Computed values

We ran RPBE//rev-vdW-DF2 on adsorbed CH3CHC on Ir(100) (remark: the same calculation in rev-vdW-DF2 missed its lab check) and found that its formation energy (against CH4(g) and H2(g)) is 2.77 eV.
When O interstitial in an amorphous In-Ga mixed oxide (In:Ga = 2:1 by moles of metal) (at a site where it rests at charge 0 as a peroxide ion, with O bonded to In at 2.18 Å, In at 2.23 Å, In at 2.26 Å, and O bonded to In at 2.17 Å, In at 2.43 Å, In at 2.56 Å, Fermi level at the conduction band minimum, against ½O2) is calculated with DFT-HSE06 (remark: a learned potential made the glass; not checked against measurements, and a related check on crystals missed; one site in one model), the formation energy (charge -2) is -0.84 eV.
When Al(CH3)I adsorbed on Al/Cu-terminated θ-CuAl2(101) is calculated with RPBE//rev-vdW-DF2 (remark: the same calculation in rev-vdW-DF2 missed its lab check), the formation energy (against Al(s), CH4(g), HI(g) and H2(g)) is -0.78 eV.
We ran rev-vdW-DF2 on SiH2Cl on the N(CH3)2-modified NbSi2(10-12) slab (silicon termination, initial N(CH3)2 surface density 3.9 per nm²) (cell cross-section 1.53 nm^2) (remark: this method missed its lab check on clean surfaces) and found that its formation energy (against SiH4(g), HCl(g) and H2(g)) is -1.50 eV and its change in adsorption energy from the clean surface (positive if weaker) is 0.28 eV.